DFT results

Formula & Symmetry & Case & Method & Remark & Result \\
\hline
perovskite-type CdGeO$_3$ & - & temp. 300 K & r2SCAN meta-GGA & - & force from third-order IFCs as % of that from second-order IFCs at classical thermal displacements 14; four-phonon percentage of the total scattering rate of heat-carrying phonons 7; coherence contribution to lattice thermal conductivity in percent 9 \\
Ru$_7$B$_3$ & P6$_3$mc & - & r2SCAN meta-GGA & - & energy below which phonons contribute half of the electrical resistivity at 77 K 16 meV \\
MnPSe$_3$ & R$\bar{3}$ & - & r2SCAN+rVV10 and PBEsol+U & - & electronic part of the relative permittivity (ε$_{el}$) 8.05; ε$_0$ − ε$_∞$ 3.35; refractive index (RI) 2.84; refractive index anisotropy (Δn) 0.673; sub-bandgap reflectance 0.229; electronic dipole polarizability 19.6 Å³ per formula unit \\
La2ZnNiO6 & R-3 & at 300 K & r2SCAN+U & - & lattice thermal conductivity along the a axis 2.2 W m-1 K-1; κ$_{lat}$ (b axis) 2.2 W m-1 K-1; phonon thermal conductivity parallel to c 2.7 W m-1 K-1 \\
Na$_4$B$_2$O$_5$ & C2/c & - & r2SCAN meta-GGA & - & ε$_s$ 6.1 \\
YGeF$_7$ & P2$_1$ & - & r2SCAN meta-GGA & without LO-TO splitting & highest-frequency Γ mode without LO–TO splitting 682 cm⁻¹ \\
monoclinic Nb$_2$Ca$_2$O$_7$ & - & p-type carriers & r2SCAN + SOC & The holes are so heavy that they may hop rather than move in bands, which the calculation assumes & 300 K Seebeck coefficient when doped to 1e+18 carriers per cubic centimeter 720 μV K⁻¹; 300 K Seebeck coefficient when doped to 1e+19 carriers per cubic centimeter 521 μV K⁻¹; 300 K Seebeck coefficient when doped to 1e+20 carriers per cubic centimeter 324 μV K⁻¹; 300 K Seebeck coefficient when doped to 1e+21 carriers per cubic centimeter 133 μV K⁻¹ \\
Ag$_3$SeO$_3$F$_3$ & R3 & electrons in the conduction band & r2SCAN + SOC & The undoped crystal's own electrons and holes change the coefficient by 10 μV/K or more up to 10¹⁹ per cm³ at 300 K, up to 10²⁰ at 600 K and up to 10²⁰ at 900 K, and the second set's often at heavier doping and lower temperature too. Those values hang on the overlap, and on giving electrons and holes the same relaxation time. r2SCAN can close a real gap. HSE06 gives these bands a gap of 0.95 eV & 900 K Seebeck coefficient when doped to 1e+18 carriers per cubic centimeter -72 μV K⁻¹; 900 K Seebeck coefficient when doped to 1e+19 carriers per cubic centimeter -72 μV K⁻¹; 900 K Seebeck coefficient when doped to 1e+20 carriers per cubic centimeter -72 μV K⁻¹ \\